{"compound": "beta-gallium oxide", "system": "Ga-site vacancy next to a N-on-O substitution, Ga site: 4-fold O coordination, mean distance 1.84 Å, O site: 3-fold Ga coordination, mean distance 1.87 Å, net moment 0 μB (q = +2) and 1 μB (q = +1)", "method": "DD-r2SCAN + one-dimensional multiphonon theory with HSE06 coupling", "remark": "one charge is never the lowest (negative U); the same atoms are lower as another defect; it has rearranged away from the named sites; the host also self-traps holes; the repulsion is overstated; depends on where the coupling is taken; such values missed their lab check badly, and real capture can be far faster", "direct multiphonon capture cross-section at 300 K (hole capture at charge +1) [cm²]": 4.8e-24}
{"compound": "bare CoSi2(111), ending in a Si-Co-Si trilayer", "system": "Sn atom (in Cl2Sn; bonded to 2 Cl, and to Co of the surface) of reacted SnCl4 (split into Cl2Sn (on Co and Si) and 2 × Cl (on Co and Si)), coverage 0.91 per nm²", "method": "r2SCAN on r2SCAN+rVV10 geometries", "remark": "other products may be lower", "Bader charge of Sn (ground state) [e]": 0.87, "Bader charge of Sn (with the core hole, counting its charge) [e]": 0.81, "adsorbate's gain of Bader electrons with the core hole (which overstates the charge transfer)": 1.01}
{"compound": "Si2N2O", "space_group": "Cmc21", "system": "F on O's site next to P on Si's site, charge -1, spin 1/2, about C1 symmetry, nucleus: O with 2 Si at 1.59 to 1.62 Å, 2.84 Å from the atom with the most spin", "method": "HSE06", "remark": "this charge is never the stable one", "isotropic ¹⁷O hyperfine coupling a [MHz]": -26.7, "axial ¹⁷O hyperfine coupling b (A∥ = a + 2b) [MHz]": -6.18, "quadrupole coupling eQVzz/h of ¹⁷O [MHz]": -5.39, "field-gradient asymmetry η": 0.40, "net spin on the atom (in its Voronoi cell) [electrons]": 0.048, "net s spin on the atom (in its PAW sphere) [electrons]": 0.003}
{"compound": "amorphous Hf2Si2O5N2 network", "system": "reaction Hf-N + H2 → Hf-H + H-N of one molecule with one Hf-N bond, in the product, for one typical 2.22 Å Hf–N bond, with the attacked Hf bonded to 3 O and 4 N and the leaving N to 4 Hf at 94°, 112° and 113° to the bond", "method": "r2SCAN+rVV10", "remark": "a learned potential made the glass; other bonds change too; the attacked bond doesn't fully break", "distance from the attacked Hf to the leaving N [Å]": 2.43, "distance from the attacked Hf to the molecule's attacking H [Å]": 2.11, "distance from the molecule's attacking H to the transferred H [Å]": 3.15, "distance from the leaving N to the transferred H [Å]": 1.06}